Relaxed structures from a DFT study of HCOOH adsorbed on Ir(111) precovered with 1.9 hfac per nm²

They can include metastable forms and reference structures, such as a clean host or a free molecule. Learned potentials proposed many of the starting structures, and made any amorphous part.

A slab (C16F18H5Ir150O8), relaxed in rev-vdW-DF2 with the first 100 atoms held:
197
Lattice="13.643 0 0 -6.8215 11.8152 0 0 0 30" pbc="T T F"
Ir 1.364 0.788 6
Ir 4.093 0.788 6
Ir 6.821 0.788 6
Ir 9.55 0.788 6
Ir 12.279 0.788 6
Ir 0 3.151 6
Ir 2.729 3.151 6
Ir 5.457 3.151 6
Ir 8.186 3.151 6
Ir 10.914 3.151 6
Ir -1.364 5.514 6
Ir 1.364 5.514 6
Ir 4.093 5.514 6
Ir 6.822 5.514 6
Ir 9.55 5.514 6
Ir -2.729 7.877 6
Ir 0 7.877 6
Ir 2.729 7.877 6
Ir 5.457 7.877 6
Ir 8.186 7.877 6
Ir -4.093 10.24 6
Ir -1.364 10.24 6
Ir 1.364 10.24 6
Ir 4.093 10.24 6
Ir 6.822 10.24 6
Ir 0 0 8.228
Ir 2.729 0 8.228
Ir 5.457 0 8.228
Ir 8.186 0 8.228
Ir 10.914 0 8.228
Ir -1.364 2.363 8.228
Ir 1.364 2.363 8.228
Ir 4.093 2.363 8.228
Ir 6.822 2.363 8.228
Ir 9.55 2.363 8.228
Ir -2.729 4.726 8.228
Ir 0 4.726 8.228
Ir 2.729 4.726 8.228
Ir 5.457 4.726 8.228
Ir 8.186 4.726 8.228
Ir -4.093 7.089 8.228
Ir -1.364 7.089 8.228
Ir 1.364 7.089 8.228
Ir 4.093 7.089 8.228
Ir 6.821 7.089 8.228
Ir -5.457 9.452 8.228
Ir -2.729 9.452 8.228
Ir 0 9.452 8.228
Ir 2.729 9.452 8.228
Ir 5.457 9.452 8.228
Ir 0 1.575 10.456
Ir 2.729 1.575 10.456
Ir 5.457 1.575 10.456
Ir 8.186 1.575 10.456
Ir 10.914 1.575 10.456
Ir -1.364 3.938 10.456
Ir 1.364 3.938 10.456
Ir 4.093 3.938 10.456
Ir 6.822 3.938 10.456
Ir 9.55 3.938 10.456
Ir -2.729 6.301 10.456
Ir 0 6.301 10.456
Ir 2.729 6.301 10.456
Ir 5.457 6.301 10.456
Ir 8.186 6.301 10.456
Ir -4.093 8.665 10.456
Ir -1.364 8.665 10.456
Ir 1.364 8.665 10.456
Ir 4.093 8.665 10.456
Ir 6.821 8.665 10.456
Ir -5.457 11.027 10.456
Ir -2.729 11.027 10.456
Ir 0 11.027 10.456
Ir 2.729 11.027 10.456
Ir 5.457 11.027 10.456
Ir 1.364 0.788 12.684
Ir 4.093 0.788 12.684
Ir 6.821 0.788 12.684
Ir 9.55 0.788 12.684
Ir 12.279 0.788 12.684
Ir 0 3.151 12.684
Ir 2.729 3.151 12.684
Ir 5.457 3.151 12.684
Ir 8.186 3.151 12.684
Ir 10.914 3.151 12.684
Ir -1.364 5.514 12.684
Ir 1.364 5.514 12.684
Ir 4.093 5.514 12.684
Ir 6.822 5.514 12.684
Ir 9.55 5.514 12.684
Ir -2.729 7.877 12.684
Ir 0 7.877 12.684
Ir 2.729 7.877 12.684
Ir 5.457 7.877 12.684
Ir 8.186 7.877 12.684
Ir -4.093 10.24 12.684
Ir -1.364 10.24 12.684
Ir 1.364 10.24 12.684
Ir 4.093 10.24 12.684
Ir 6.822 10.24 12.684
Ir 5.469 -0.001 14.948
Ir -1.363 2.361 14.874
Ir 1.373 2.374 14.89
Ir 4.111 2.353 14.909
Ir 6.831 2.36 14.909
Ir 9.54 2.362 14.893
Ir 0.005 4.74 14.923
Ir 2.723 4.726 14.914
Ir 5.476 4.724 14.899
Ir 8.184 4.713 14.923
Ir 10.897 4.721 14.907
Ir -4.099 7.108 14.907
Ir -1.362 7.092 14.903
Ir 1.349 7.095 14.917
Ir 4.096 7.09 14.887
Ir 6.822 7.101 14.897
Ir -2.738 9.436 14.943
Ir 2.716 9.446 14.905
Ir -5.461 9.461 14.91
Ir -0.011 9.45 14.907
Ir 5.465 9.46 14.919
Ir -4.092 11.804 14.901
Ir 1.349 11.812 14.928
Ir 4.1 11.802 14.904
Ir 6.826 11.804 14.898
Ir -0.003 1.607 17.041
Ir 10.936 1.574 17.038
Ir -1.376 3.913 17.047
Ir -2.737 6.287 17.046
Ir 2.716 1.572 17.061
Ir 5.402 1.589 17.11
Ir 8.223 1.581 17.147
Ir 1.379 3.928 17.139
Ir 4.083 3.974 17.056
Ir 9.564 3.961 17.136
Ir 0.012 6.293 17.12
Ir 2.75 6.333 17.07
Ir 5.453 6.305 17.078
Ir 8.161 6.275 17.064
Ir -4.102 8.618 17.128
Ir 4.098 8.644 17.081
Ir -2.748 11.029 17.067
Ir 0.023 11.049 17.117
Ir 2.752 11.035 17.053
Ir 5.434 11.022 17.126
Ir 6.788 3.921 17.221
Ir -1.375 8.647 17.155
Ir 1.375 8.687 17.197
Ir 6.825 8.654 17.192
Ir -5.451 11.065 17.152
O 5.559 2.069 19.055
C 6.64 2.922 19.134
O -4.659 8.469 19.065
C 7.717 9.027 19.114
C 0.625 9.295 19.114
O 0.434 10.66 19.056
C 7.931 2.042 19.223
O 9.725 3.665 19.218
O -0.307 6.288 19.2
C -0.795 8.65 19.242
C -5.73 10.554 19.236
O 5.634 11.361 19.209
O 1.186 3.968 19.293
C 9.112 2.707 19.748
C -0.856 7.294 19.729
C 6.815 11.385 19.656
H 7.697 1.122 19.78
H -1.436 9.325 19.824
H -4.81 10.76 19.797
H 3.125 3.817 20.006
C 2.054 4.009 20.172
F 5.348 4.657 20.192
F 2.709 9.708 20.223
F 6.973 7.066 20.259
C 6.97 8.408 20.311
C 1.564 9.006 20.303
C 6.397 3.811 20.37
F 1.887 7.688 20.4
F 5.684 8.821 20.392
F -0.495 1.713 20.602
F -2.766 6.229 20.641
F 7.479 4.553 20.692
C 0.217 0.586 20.801
F 1.522 0.942 20.906
F 10.228 0.952 20.853
C -1.666 6.925 20.992
C 9.717 2.188 21.073
O 1.754 4.293 21.419
F 6.098 3.047 21.45
F 10.694 2.986 21.523
H 0.794 4.507 21.481
F 7.579 8.773 21.475
F 0.957 9.345 21.474
F -2.042 7.996 21.702
F -0.913 6.126 21.803
F 13.479 0.044 21.975
F 8.772 2.083 22.028

A slab (C16F18H5Ir150O8), relaxed in rev-vdW-DF2 with the first 100 atoms held:
197
Lattice="13.643 0 0 -6.8215 11.8152 0 0 0 30" pbc="T T F"
Ir 1.364 0.788 6
Ir 4.093 0.788 6
Ir 6.821 0.788 6
Ir 9.55 0.788 6
Ir 12.279 0.788 6
Ir 0 3.151 6
Ir 2.729 3.151 6
Ir 5.457 3.151 6
Ir 8.186 3.151 6
Ir 10.914 3.151 6
Ir -1.364 5.514 6
Ir 1.364 5.514 6
Ir 4.093 5.514 6
Ir 6.822 5.514 6
Ir 9.55 5.514 6
Ir -2.729 7.877 6
Ir 0 7.877 6
Ir 2.729 7.877 6
Ir 5.457 7.877 6
Ir 8.186 7.877 6
Ir -4.093 10.24 6
Ir -1.364 10.24 6
Ir 1.364 10.24 6
Ir 4.093 10.24 6
Ir 6.822 10.24 6
Ir 0 0 8.228
Ir 2.729 0 8.228
Ir 5.457 0 8.228
Ir 8.186 0 8.228
Ir 10.914 0 8.228
Ir -1.364 2.363 8.228
Ir 1.364 2.363 8.228
Ir 4.093 2.363 8.228
Ir 6.822 2.363 8.228
Ir 9.55 2.363 8.228
Ir -2.729 4.726 8.228
Ir 0 4.726 8.228
Ir 2.729 4.726 8.228
Ir 5.457 4.726 8.228
Ir 8.186 4.726 8.228
Ir -4.093 7.089 8.228
Ir -1.364 7.089 8.228
Ir 1.364 7.089 8.228
Ir 4.093 7.089 8.228
Ir 6.821 7.089 8.228
Ir -5.457 9.452 8.228
Ir -2.729 9.452 8.228
Ir 0 9.452 8.228
Ir 2.729 9.452 8.228
Ir 5.457 9.452 8.228
Ir 0 1.575 10.456
Ir 2.729 1.575 10.456
Ir 5.457 1.575 10.456
Ir 8.186 1.575 10.456
Ir 10.914 1.575 10.456
Ir -1.364 3.938 10.456
Ir 1.364 3.938 10.456
Ir 4.093 3.938 10.456
Ir 6.822 3.938 10.456
Ir 9.55 3.938 10.456
Ir -2.729 6.301 10.456
Ir 0 6.301 10.456
Ir 2.729 6.301 10.456
Ir 5.457 6.301 10.456
Ir 8.186 6.301 10.456
Ir -4.093 8.665 10.456
Ir -1.364 8.665 10.456
Ir 1.364 8.665 10.456
Ir 4.093 8.665 10.456
Ir 6.821 8.665 10.456
Ir -5.457 11.027 10.456
Ir -2.729 11.027 10.456
Ir 0 11.027 10.456
Ir 2.729 11.027 10.456
Ir 5.457 11.027 10.456
Ir 1.364 0.788 12.684
Ir 4.093 0.788 12.684
Ir 6.821 0.788 12.684
Ir 9.55 0.788 12.684
Ir 12.279 0.788 12.684
Ir 0 3.151 12.684
Ir 2.729 3.151 12.684
Ir 5.457 3.151 12.684
Ir 8.186 3.151 12.684
Ir 10.914 3.151 12.684
Ir -1.364 5.514 12.684
Ir 1.364 5.514 12.684
Ir 4.093 5.514 12.684
Ir 6.822 5.514 12.684
Ir 9.55 5.514 12.684
Ir -2.729 7.877 12.684
Ir 0 7.877 12.684
Ir 2.729 7.877 12.684
Ir 5.457 7.877 12.684
Ir 8.186 7.877 12.684
Ir -4.093 10.24 12.684
Ir -1.364 10.24 12.684
Ir 1.364 10.24 12.684
Ir 4.093 10.24 12.684
Ir 6.822 10.24 12.684
Ir 1.375 2.349 14.892
Ir 4.092 2.342 14.917
Ir -1.356 2.368 14.883
Ir 6.807 2.353 14.905
Ir 9.551 2.382 14.908
Ir -0.002 4.739 14.913
Ir 2.729 4.726 14.885
Ir 5.452 4.729 14.881
Ir 8.191 4.731 14.898
Ir 10.902 4.741 14.925
Ir -1.371 7.074 14.937
Ir 1.362 7.086 14.898
Ir 4.098 7.107 14.891
Ir 6.829 7.108 14.926
Ir 9.545 7.089 14.914
Ir -2.747 9.447 14.928
Ir -0.001 9.442 14.88
Ir 2.748 9.462 14.907
Ir 5.46 9.461 14.91
Ir -6.813 11.799 14.932
Ir -4.091 11.807 14.912
Ir -1.372 11.814 14.899
Ir 1.378 11.809 14.903
Ir 4.097 11.811 14.902
Ir 8.184 9.453 14.978
Ir 8.184 1.575 17.046
Ir 10.927 1.602 17.049
Ir 6.792 3.936 17.046
Ir 0.01 11.005 17.043
Ir -0.026 1.628 17.062
Ir 5.471 1.604 17.128
Ir -1.364 3.945 17.076
Ir 1.378 3.933 17.064
Ir 4.068 3.938 17.074
Ir 9.561 3.914 17.138
Ir 2.745 6.291 17.062
Ir 5.427 6.253 17.055
Ir 8.157 6.256 17.13
Ir 6.805 8.616 17.11
Ir -4.053 8.688 17.107
Ir -1.314 8.679 17.063
Ir 1.381 8.664 17.056
Ir 2.693 11.028 17.122
Ir -5.499 11.057 17.117
Ir 2.703 1.569 17.197
Ir -2.741 6.333 17.232
Ir 0.018 6.288 17.152
Ir 4.103 8.644 17.189
Ir -2.684 11.031 17.152
Ir 5.427 11.065 17.155
C 2.571 0.597 19.116
C -3.573 6.957 19.136
O -3.79 8.317 19.058
O 6.286 8.488 19.051
C 5 8.998 19.111
O -5.335 11.557 19.056
O 5.646 1.312 19.208
O 9.229 3.933 19.225
C 8.665 6.28 19.21
C 5.144 10.541 19.239
O 2.845 11.291 19.213
C -2.979 11.518 19.232
O 0.386 6.474 19.291
C 5.06 0.323 19.717
C 8.625 4.925 19.715
H 7.979 6.947 19.749
C 4.004 11.304 19.704
H -3.232 10.604 19.79
H 6.063 10.779 19.795
H 0.508 4.508 19.927
C 0.624 5.585 20.116
F 1.166 2.217 20.201
F 4.307 6.957 20.176
C 2.342 1.545 20.31
C 4.296 8.304 20.295
F 3.326 2.467 20.442
C -2.737 6.712 20.409
F 2.992 8.683 20.428
F -2.215 5.457 20.462
F -1.723 7.592 20.523
F 6.88 3.619 20.649
F -0.529 10.323 20.593
F 12.139 1.132 20.816
C 11 0.411 20.935
C 7.79 4.566 20.97
C -1.053 11.527 20.95
F 9.972 1.258 21.069
O 1.055 5.863 21.326
F 6.763 0.489 21.391
H 1.166 6.838 21.412
F 2.288 0.846 21.47
F 7.131 5.628 21.465
F -3.511 6.855 21.519
F 4.914 8.607 21.463
F 8.594 4.071 21.931
F -1.922 11.317 21.959
F 4.272 11.479 22.058

A slab (C16F18H5Ir150O8), relaxed in rev-vdW-DF2 with the first 100 atoms held:
197
Lattice="13.643 0 0 -6.8215 11.8152 0 0 0 30" pbc="T T F"
Ir 1.364 0.788 6
Ir 4.093 0.788 6
Ir 6.821 0.788 6
Ir 9.55 0.788 6
Ir 12.279 0.788 6
Ir 0 3.151 6
Ir 2.729 3.151 6
Ir 5.457 3.151 6
Ir 8.186 3.151 6
Ir 10.914 3.151 6
Ir -1.364 5.514 6
Ir 1.364 5.514 6
Ir 4.093 5.514 6
Ir 6.822 5.514 6
Ir 9.55 5.514 6
Ir -2.729 7.877 6
Ir 0 7.877 6
Ir 2.729 7.877 6
Ir 5.457 7.877 6
Ir 8.186 7.877 6
Ir -4.093 10.24 6
Ir -1.364 10.24 6
Ir 1.364 10.24 6
Ir 4.093 10.24 6
Ir 6.822 10.24 6
Ir 0 0 8.228
Ir 2.729 0 8.228
Ir 5.457 0 8.228
Ir 8.186 0 8.228
Ir 10.914 0 8.228
Ir -1.364 2.363 8.228
Ir 1.364 2.363 8.228
Ir 4.093 2.363 8.228
Ir 6.822 2.363 8.228
Ir 9.55 2.363 8.228
Ir -2.729 4.726 8.228
Ir 0 4.726 8.228
Ir 2.729 4.726 8.228
Ir 5.457 4.726 8.228
Ir 8.186 4.726 8.228
Ir -4.093 7.089 8.228
Ir -1.364 7.089 8.228
Ir 1.364 7.089 8.228
Ir 4.093 7.089 8.228
Ir 6.821 7.089 8.228
Ir -5.457 9.452 8.228
Ir -2.729 9.452 8.228
Ir 0 9.452 8.228
Ir 2.729 9.452 8.228
Ir 5.457 9.452 8.228
Ir 0 1.575 10.456
Ir 2.729 1.575 10.456
Ir 5.457 1.575 10.456
Ir 8.186 1.575 10.456
Ir 10.914 1.575 10.456
Ir -1.364 3.938 10.456
Ir 1.364 3.938 10.456
Ir 4.093 3.938 10.456
Ir 6.822 3.938 10.456
Ir 9.55 3.938 10.456
Ir -2.729 6.301 10.456
Ir 0 6.301 10.456
Ir 2.729 6.301 10.456
Ir 5.457 6.301 10.456
Ir 8.186 6.301 10.456
Ir -4.093 8.665 10.456
Ir -1.364 8.665 10.456
Ir 1.364 8.665 10.456
Ir 4.093 8.665 10.456
Ir 6.821 8.665 10.456
Ir -5.457 11.027 10.456
Ir -2.729 11.027 10.456
Ir 0 11.027 10.456
Ir 2.729 11.027 10.456
Ir 5.457 11.027 10.456
Ir 1.364 0.788 12.684
Ir 4.093 0.788 12.684
Ir 6.821 0.788 12.684
Ir 9.55 0.788 12.684
Ir 12.279 0.788 12.684
Ir 0 3.151 12.684
Ir 2.729 3.151 12.684
Ir 5.457 3.151 12.684
Ir 8.186 3.151 12.684
Ir 10.914 3.151 12.684
Ir -1.364 5.514 12.684
Ir 1.364 5.514 12.684
Ir 4.093 5.514 12.684
Ir 6.822 5.514 12.684
Ir 9.55 5.514 12.684
Ir -2.729 7.877 12.684
Ir 0 7.877 12.684
Ir 2.729 7.877 12.684
Ir 5.457 7.877 12.684
Ir 8.186 7.877 12.684
Ir -4.093 10.24 12.684
Ir -1.364 10.24 12.684
Ir 1.364 10.24 12.684
Ir 4.093 10.24 12.684
Ir 6.822 10.24 12.684
Ir 0.001 0.004 14.899
Ir 2.722 0.006 14.88
Ir 5.46 0.008 14.898
Ir 8.169 0.011 14.916
Ir 10.915 0.001 14.883
Ir -1.352 2.358 14.916
Ir 1.356 2.375 14.934
Ir 4.097 2.382 14.928
Ir 6.813 2.365 14.911
Ir 9.533 2.361 14.893
Ir 0.022 4.73 14.924
Ir 2.73 4.731 14.915
Ir 8.17 4.726 14.932
Ir 10.916 4.718 14.882
Ir -1.349 7.08 14.908
Ir 1.366 7.082 14.898
Ir 4.106 7.072 14.925
Ir 6.827 7.081 14.91
Ir 9.544 7.087 14.902
Ir -2.741 9.443 14.904
Ir 5.47 9.439 14.891
Ir 8.186 9.431 14.909
Ir 0 9.469 14.906
Ir 2.735 9.456 14.882
Ir 5.461 4.726 14.978
Ir -2.715 6.277 17.049
Ir -1.365 8.663 17.047
Ir 1.377 8.691 17.044
Ir -2.755 11.028 17.046
Ir 2.711 1.525 17.062
Ir 5.435 1.534 17.147
Ir 10.9 1.565 17.066
Ir -1.361 3.934 17.075
Ir 4.089 3.893 17.108
Ir 9.606 3.94 17.06
Ir 6.87 3.962 17.116
Ir -0.031 6.302 17.134
Ir 2.705 6.348 17.131
Ir 5.424 6.336 17.111
Ir -4.08 8.697 17.125
Ir 4.065 8.716 17.057
Ir -5.468 11.016 17.059
Ir 0.011 11.001 17.129
Ir 5.437 11.018 17.056
Ir 2.738 11.05 17.07
Ir -0.024 1.565 17.158
Ir 8.192 1.599 17.203
Ir 1.398 3.934 17.231
Ir 8.23 6.311 17.16
Ir 6.799 8.667 17.185
O 5.567 6.866 19.048
C 7.413 2.204 19.116
O 7.216 3.57 19.057
O 3.642 3.856 19.061
C 2.354 4.345 19.137
C 6.656 7.72 19.109
C 6.003 1.549 19.229
C 2.47 5.9 19.212
O 0.153 6.579 19.224
C 7.917 6.82 19.241
O -3.92 8.428 19.213
O -0.324 10.999 19.209
O -0.04 1.154 19.295
C 5.932 0.186 19.716
C 1.313 6.61 19.715
C 9.149 7.421 19.705
H 5.336 2.226 19.784
H 7.659 5.907 19.797
H 3.389 6.162 19.752
H 11.845 2.038 19.938
C 12.714 1.39 20.121
F 9.517 2.611 20.203
F 5.24 9.349 20.17
C 8.348 1.928 20.311
C 6.409 8.678 20.292
F 8.655 0.615 20.444
C 1.726 3.741 20.41
F 7.395 9.613 20.427
F 1.983 2.423 20.523
F 0.377 3.915 20.464
F 3.74 0.006 20.578
F 1.07 8.779 20.64
F 9.93 5.461 20.805
C -3.786 6.806 20.937
C -1.777 11.692 20.946
C 1.417 7.514 20.968
F -2.546 7.287 21.087
O 12.734 0.864 21.325
H -0.126 0.272 21.405
F -1.588 10.449 21.399
F 7.769 2.325 21.471
F 2.235 4.341 21.521
F 2.661 7.541 21.478
F 6.356 7.993 21.46
F 5.278 0.747 21.949
F 0.571 7.078 21.922
F 9.149 7.079 22.057

A slab (C16F18H5Ir150O8), relaxed in rev-vdW-DF2 with the first 100 atoms held:
197
Lattice="13.643 0 0 -6.8215 11.8152 0 0 0 30" pbc="T T F"
Ir 1.364 0.788 6
Ir 4.093 0.788 6
Ir 6.821 0.788 6
Ir 9.55 0.788 6
Ir 12.279 0.788 6
Ir 0 3.151 6
Ir 2.729 3.151 6
Ir 5.457 3.151 6
Ir 8.186 3.151 6
Ir 10.914 3.151 6
Ir -1.364 5.514 6
Ir 1.364 5.514 6
Ir 4.093 5.514 6
Ir 6.822 5.514 6
Ir 9.55 5.514 6
Ir -2.729 7.877 6
Ir 0 7.877 6
Ir 2.729 7.877 6
Ir 5.457 7.877 6
Ir 8.186 7.877 6
Ir -4.093 10.24 6
Ir -1.364 10.24 6
Ir 1.364 10.24 6
Ir 4.093 10.24 6
Ir 6.822 10.24 6
Ir 0 0 8.228
Ir 2.729 0 8.228
Ir 5.457 0 8.228
Ir 8.186 0 8.228
Ir 10.914 0 8.228
Ir -1.364 2.363 8.228
Ir 1.364 2.363 8.228
Ir 4.093 2.363 8.228
Ir 6.822 2.363 8.228
Ir 9.55 2.363 8.228
Ir -2.729 4.726 8.228
Ir 0 4.726 8.228
Ir 2.729 4.726 8.228
Ir 5.457 4.726 8.228
Ir 8.186 4.726 8.228
Ir -4.093 7.089 8.228
Ir -1.364 7.089 8.228
Ir 1.364 7.089 8.228
Ir 4.093 7.089 8.228
Ir 6.821 7.089 8.228
Ir -5.457 9.452 8.228
Ir -2.729 9.452 8.228
Ir 0 9.452 8.228
Ir 2.729 9.452 8.228
Ir 5.457 9.452 8.228
Ir 0 1.575 10.456
Ir 2.729 1.575 10.456
Ir 5.457 1.575 10.456
Ir 8.186 1.575 10.456
Ir 10.914 1.575 10.456
Ir -1.364 3.938 10.456
Ir 1.364 3.938 10.456
Ir 4.093 3.938 10.456
Ir 6.822 3.938 10.456
Ir 9.55 3.938 10.456
Ir -2.729 6.301 10.456
Ir 0 6.301 10.456
Ir 2.729 6.301 10.456
Ir 5.457 6.301 10.456
Ir 8.186 6.301 10.456
Ir -4.093 8.665 10.456
Ir -1.364 8.665 10.456
Ir 1.364 8.665 10.456
Ir 4.093 8.665 10.456
Ir 6.821 8.665 10.456
Ir -5.457 11.027 10.456
Ir -2.729 11.027 10.456
Ir 0 11.027 10.456
Ir 2.729 11.027 10.456
Ir 5.457 11.027 10.456
Ir 1.364 0.788 12.684
Ir 4.093 0.788 12.684
Ir 6.821 0.788 12.684
Ir 9.55 0.788 12.684
Ir 12.279 0.788 12.684
Ir 0 3.151 12.684
Ir 2.729 3.151 12.684
Ir 5.457 3.151 12.684
Ir 8.186 3.151 12.684
Ir 10.914 3.151 12.684
Ir -1.364 5.514 12.684
Ir 1.364 5.514 12.684
Ir 4.093 5.514 12.684
Ir 6.822 5.514 12.684
Ir 9.55 5.514 12.684
Ir -2.729 7.877 12.684
Ir 0 7.877 12.684
Ir 2.729 7.877 12.684
Ir 5.457 7.877 12.684
Ir 8.186 7.877 12.684
Ir -4.093 10.24 12.684
Ir -1.364 10.24 12.684
Ir 1.364 10.24 12.684
Ir 4.093 10.24 12.684
Ir 6.822 10.24 12.684
Ir 0.001 0.004 14.899
Ir 2.722 0.007 14.88
Ir 5.46 0.008 14.898
Ir 8.169 0.012 14.916
Ir 10.915 0.001 14.883
Ir -1.352 2.358 14.916
Ir 1.356 2.375 14.934
Ir 4.097 2.382 14.928
Ir 6.813 2.365 14.911
Ir 9.532 2.361 14.893
Ir 0.021 4.73 14.924
Ir 2.73 4.731 14.915
Ir 8.17 4.726 14.932
Ir 10.916 4.718 14.882
Ir -1.349 7.08 14.908
Ir 1.366 7.082 14.898
Ir 4.106 7.072 14.925
Ir 6.827 7.081 14.91
Ir 9.544 7.087 14.902
Ir -2.741 9.443 14.904
Ir 5.47 9.439 14.891
Ir 8.186 9.431 14.909
Ir 0 9.469 14.906
Ir 2.735 9.456 14.882
Ir 5.461 4.726 14.978
Ir -2.715 6.277 17.049
Ir -1.365 8.663 17.046
Ir 1.377 8.691 17.044
Ir -2.756 11.028 17.045
Ir 2.711 1.525 17.062
Ir 5.434 1.534 17.147
Ir 10.9 1.565 17.066
Ir -1.361 3.934 17.075
Ir 4.089 3.893 17.108
Ir 9.605 3.94 17.06
Ir 6.87 3.962 17.116
Ir -0.031 6.301 17.133
Ir 2.705 6.348 17.131
Ir 5.424 6.336 17.111
Ir -4.08 8.697 17.124
Ir 4.065 8.716 17.057
Ir -5.468 11.016 17.059
Ir 0.011 11.001 17.129
Ir 5.437 11.019 17.057
Ir 2.738 11.05 17.07
Ir -0.024 1.565 17.158
Ir 8.192 1.599 17.203
Ir 1.397 3.934 17.231
Ir 8.23 6.311 17.16
Ir 6.799 8.667 17.185
O 5.568 6.866 19.048
C 7.412 2.204 19.117
O 7.215 3.57 19.057
O 3.642 3.855 19.06
C 2.354 4.345 19.137
C 6.657 7.72 19.109
C 6.002 1.548 19.229
C 2.47 5.9 19.212
O 0.153 6.577 19.224
C 7.918 6.82 19.241
O -3.919 8.428 19.213
O -0.325 10.998 19.209
O -0.041 1.156 19.295
C 5.931 0.185 19.716
C 1.314 6.613 19.712
C 9.151 7.42 19.705
H 5.335 2.225 19.785
H 7.66 5.907 19.797
H 3.39 6.162 19.752
H 11.839 2.034 19.933
C 12.714 1.394 20.121
F 9.518 2.608 20.202
F 5.243 9.35 20.17
C 8.347 1.928 20.311
C 6.411 8.679 20.292
F 8.651 0.615 20.446
C 1.727 3.742 20.41
F 7.397 9.612 20.427
F 1.983 2.423 20.523
F 0.378 3.917 20.466
F 3.741 0.039 20.591
F 0.993 8.765 20.659
F 9.934 5.458 20.798
C -3.783 6.803 20.934
C -1.776 11.692 20.947
C 1.419 7.52 20.963
F -2.543 7.285 21.085
O 12.741 0.88 21.331
H -0.114 0.296 21.414
F 2.68 7.61 21.424
F -1.611 10.439 21.381
F 7.769 2.327 21.471
F 2.239 4.34 21.521
F 6.357 7.994 21.46
F 0.636 7.034 21.948
F 5.305 0.727 21.96
F 9.152 7.071 22.055
